Calculated properties

Crystal	Symmetry	Functional	Result
AgPSe	Pnma, No. 62	DFT (PBEsol)	Debye temperature from elastic wave velocities 207.1 K
FeNi$_5$	P$\bar{6}$2m, No. 189	DFT (PBEsol)	lowest zone-center optical phonon frequency (negative if imaginary) 158.7 cm⁻¹
Ag$_2$SeI$_4$	I4/m, No. 87	r2SCAN meta-GGA	lowest zone-center optical phonon frequency (negative if imaginary) 32.78 cm⁻¹; mean high-frequency relative permittivity 6.317; directionally averaged long-wavelength refractive index 2.513
Ga5N4As	Imm2	HSE06 hybrid DFT	V/N 13.2 Å3/atom
In$_8$As$_7$Sb	P$\bar{4}$m2, No. 115	GFN1-xTB (tight binding)	V/N 28.9 Å3/atom
IrTeBr	P3m1	r2SCAN+rVV10	orientationally averaged effective hole mass (harmonic average) 0.930 m₀
BaSr$_3$Li$_3$AgAs$_4$	Cm, No. 8	MS1	theoretical band gap 1.03 eV
Lu$_2$FeZnO$_6$	R$\bar{3}$, No. 148	DFT (PBEsol)	C$_{13}$ 77.32 GPa; C$_{33}$ 176.4 GPa; C$_{44}$ 35.76 GPa; largest atomic spin magnetic moment 1.572 μ_B; Hill-averaged Poisson ratio 0.348; polycrystalline P-wave velocity 4.859 km s⁻¹